shorted thin-film capacitor of wurtzite-structured Al0.75Y0.25N(0001) with N-terminated HfN(111) as top and bottom electrodes, idealized single-domain stack with sharp interfaces, film of 8 cation planes with minority cations ordered in zigzag chains, its in-plane lattice imposed on HfN (NaCl prototype) by r2SCAN+rVV10 (remark: not checked against measurements) -> mean out-of-plane polar cation-anion offset in the bulk 0.57 Å
wurtzite AlN(0001) thin-film capacitor with its top and bottom Pt(111) electrodes shorted together, 8 cation planes thick, fcc Pt strained to fit the film, abrupt single-domain model, with 1/3 H added for each outermost cation at its top interface, polarized away from the top interface by r2SCAN+rVV10 (remark: not checked against measurements) -> mean out-of-plane polar cation-anion offset in the bulk 0.59 Å
a shorted capacitor of tetragonal (P4mm) PbTiO3 (001) between Au(001) electrodes, 17 cation planes thick, ending in PbO, fcc Au strained to fit the film, abrupt single-domain model by r2SCAN+rVV10 (remark: not checked against measurements) -> mean out-of-plane polar cation-anion offset in the bulk 0.41 Å
a shorted capacitor of wurtzite ZnO (0001) between CoAl(110) electrodes, 8 cation planes thick, CsCl-type CoAl strained to fit the film, single domain by r2SCAN+rVV10 (remark: not checked against measurements) -> mean out-of-plane polar cation-anion offset in the bulk 0.63 Å